DFT results

At the r²SCAN+SOC level, the point defect Pb_Mg in CuIrMg4 in #97 (substitution level 1/32) shows a density of states within about 0.4 eV of the Fermi energy of 0.292 states/eV per atom.
At the r²SCAN+rVV10 level, Co7Ge in #25 shows a density of states within about 0.4 eV of the Fermi energy of 0.804 states/eV per atom, a spin polarization around the Fermi energy of -63.59 % and a max. atomic spin moment m_s of 1.913 Bohr magnetons.
At the DFT (LDA) level, the neutral point defect Vac_Au (11-fold site) in Cu2AgAu4 in #55 (28-atom simulation cell) shows a density of states within about 0.4 eV of the Fermi energy of 0.288 states/eV per atom.
According to DFT (PBEsol), BiPt12Mg3 in #123 has a density of states within about 0.4 eV of the Fermi energy of 0.659 states/eV per atom.